First-principles data

Al1 Be1 Cr1 O4 (P4122, tetragonal), (001) slab; r²SCAN (remark: may be polar); surface energy σ: 2.12 J/m2
In2 Pd1 Pt1 (P4/mmm, tetragonal), (111) slab; r²SCAN; surface energy σ: 0.91 J/m2
In1 Sc1 Te2 (R-3m, rhombohedral), (10-17) slab; r²SCAN; surface energy σ: 0.26 J/m2
CuPt-ordered GaAlAs2 (R3m, rhombohedral), (01-15) slab; r²SCAN (remark: may be polar); surface energy σ: 1.05 J/m2
B4 Fe1 Re1 (Pmma, orthorhombic), (001) slab; GGA-PBEsol; surface energy σ: 2.78 J/m2
B2 OsSi, (211) slab; r²SCAN; surface energy σ: 2.20 J/m2
Pt1 Sr2 (Pnma, orthorhombic), (101) slab; r²SCAN; surface energy σ: 0.39 J/m2
C12 Ge1 Si11 (P31m, trigonal), (0001) slab; r²SCAN (remark: may be polar); surface energy σ: 3.72 J/m2
Al6 Mg1 Na1 Te10 (P1, triclinic), (1-10) slab; r²SCAN+rVV10; surface energy σ: 0.30 J/m2
C1 F6 O2 Te1 (R-3, rhombohedral), (01-12) slab; r²SCAN+rVV10; surface energy σ: 0.10 J/m2
cubic BaF2 (Fm-3m, cubic), (331) slab; r²SCAN+rVV10; surface energy σ: 0.55 J/m2 [observed: BaF2 (fluorite, Fm-3m): surface energy 0.28 J/m² (controlled cleavage)]
Ni(NO3)2·2H2O (P21/c, monoclinic), (111) slab; r²SCAN+U+rVV10; surface energy σ: 0.38 J/m2
Cu2SiSe2S (Cc), (110) surface; r²SCAN; surface energy σ: 0.35 J/m2
Cl2 Se1 Tl4 (I-42d, tetragonal), (001) slab; r²SCAN+rVV10 (remark: perhaps lowered by a distortion); surface energy σ: 0.28 J/m2
Ni4 Sn1 Y1 (F-43m, cubic), (110) slab, NM calculation; r²SCAN; surface energy σ: 1.60 J/m2
GaAl3SbAs3 (Pmm2), (110) surface; r²SCAN; surface energy σ: 0.95 J/m2
Ca3 Sn1 Te4 (Pm-3m, cubic), (100) slab; r²SCAN+rVV10; surface energy σ: 0.43 J/m2
CdBeTe2 (Pca21), (320) surface; r²SCAN+rVV10; surface energy σ: 0.43 J/m2
Al10 Ca2 Ga4 O32 Sr10 Te1 (I-4, tetragonal), (130) slab; r²SCAN; surface energy σ: 1.07 J/m2
As2 Ba1 Ni1 (Cmcm, orthorhombic), (111) slab, NM calculation; r²SCAN; surface energy σ: 0.62 J/m2
Al2 Cu1 N4 P1 (Pmn21, orthorhombic), (110) slab; r²SCAN+rVV10; surface energy σ: 2.05 J/m2
BeGe20Si10N40 (Pm), (10-1) surface; r²SCAN; surface energy σ: 1.99 J/m2
Al1 In1 O1 Te2 (Cm, monoclinic), (201) slab; r²SCAN+rVV10; surface energy σ: 0.41 J/m2
Ti2AlN MAX phase, (20-21) slab; r²SCAN; surface energy σ: 2.00 J/m2